crystal; space group; functional; result
Ba₄Bi₅Te₃; P4/mmm, No. 123; r2SCAN meta-GGA; "spin polarisation of the current, negative for the minority spin 0.0 %; lowest plasma frequency of any direction 0.86 eV; highest plasma frequency of any direction 3.72 eV; resistivity times mean free path 36.6 10⁻¹⁶ Ω m²; resistivity times mean free path, along the best axis 25.8 10⁻¹⁶ Ω m²; resistivity times mean free path, along the worst axis 234.8 10⁻¹⁶ Ω m²"
LaNiIn₄; Cmcm, No. 63; r2SCAN meta-GGA; "spin polarisation of the current, negative for the minority spin 0.0 %; lowest plasma frequency of any direction 3.22 eV; highest plasma frequency of any direction 4.72 eV; resistivity times mean free path 19.7 10⁻¹⁶ Ω m²; resistivity times mean free path, along the best axis 15.9 10⁻¹⁶ Ω m²; resistivity times mean free path, along the worst axis 30.1 10⁻¹⁶ Ω m²"
La₃Ge₃Cl₂; C2/m, No. 12; r2SCAN+rVV10; "spin polarisation of the current, negative for the minority spin 0.0 %; root-mean-square Fermi velocity 3.47 10⁵ m/s; lowest plasma frequency of any direction 0.64 eV; resistivity times mean free path 51.8 10⁻¹⁶ Ω m²; resistivity times mean free path, along the best axis 23.4 10⁻¹⁶ Ω m²; resistivity times mean free path, along the worst axis 330.5 10⁻¹⁶ Ω m²"
Th3Tc3Ga8; Immm; r2SCAN meta-GGA; "spin polarisation of the current, negative for the minority spin 0.0 %; lowest plasma frequency of any direction 2.20 eV; highest plasma frequency of any direction 2.39 eV; resistivity times mean free path 28.2 10⁻¹⁶ Ω m²; resistivity times mean free path, along the best axis 25.3 10⁻¹⁶ Ω m²; resistivity times mean free path, along the worst axis 30.8 10⁻¹⁶ Ω m²"
Sr₃N; P6₃/mcm, No. 193; r2SCAN meta-GGA; "spin polarisation of the current, negative for the minority spin 0.0 %; lowest plasma frequency of any direction 2.62 eV; highest plasma frequency in r2SCAN 3.18 eV; resistivity times mean free path 27.8 10⁻¹⁶ Ω m²; resistivity times mean free path, along the best axis 21.3 10⁻¹⁶ Ω m²; resistivity times mean free path, along the worst axis 32.7 10⁻¹⁶ Ω m²"
Li₃Ba₄Ge₃As₂; Pmm2, No. 25; r2SCAN meta-GGA; "spin polarisation of the current, negative for the minority spin 0.0 %; lowest plasma frequency of any direction 0.26 eV; highest plasma frequency of any direction 1.91 eV; resistivity times mean free path 79.3 10⁻¹⁶ Ω m²; resistivity times mean free path, along the best axis 48.8 10⁻¹⁶ Ω m²; root-mean-square Fermi velocity 3.25 10⁵ m/s"
Pd₂PbBi₂; I4/mmm, No. 139; r2SCAN meta-GGA; "spin polarisation of the current, negative for the minority spin 0.0 %; lowest plasma frequency of any direction 5.18 eV; highest plasma frequency of any direction 6.15 eV; resistivity times mean free path 12.8 10⁻¹⁶ Ω m²; resistivity times mean free path, along the best axis 11.9 10⁻¹⁶ Ω m²; resistivity times mean free path, along the worst axis 15.3 10⁻¹⁶ Ω m²"
ThPaW2B4; Pmn21; r2SCAN meta-GGA; "spin polarisation of the current, negative for the minority spin -7 %; lowest plasma frequency of any direction 2.18 eV; highest plasma frequency of any direction 2.51 eV; resistivity times mean free path 18.5 10⁻¹⁶ Ω m²; resistivity times mean free path, along the best axis 17.5 10⁻¹⁶ Ω m²; resistivity times mean free path, along the worst axis 20.8 10⁻¹⁶ Ω m²"